reduced-density amorphous InGaZnO₄ (ρ = 4.75 g cm⁻³), O atom (bonded to 1 In, 2 Ga and 1 Zn; to 1 In, 1 Ga and 1 Zn without the defect; 3.24 Å from the defect) at an O vacancy holding two H (charge 0; as two H on metals; the missing O was bonded to 2 In and 1 Ga; nearest metals Ga at 1.9 Å, In at 2.3 Å, In at 2.3 Å, In at 3.5 Å and Zn at 4.0 Å) by LAK on r²SCAN geometries (remark: such values missed their lab check; a learned potential made the glass) => quadrupole coupling C_Q of ¹⁷O -3.47 MHz